Simulation summary

LDA predicts that a 2D sheet of PbAs₂Se₂Te₂ (R3̄m) (1L nanosheet) has an EA of 4.77 eV.
PBEsol predicts that a (001) slab of cadmium metastannate (CdSnO₃) (Pnma) (8.2 Å thick layer) has an EA of 5.89 eV.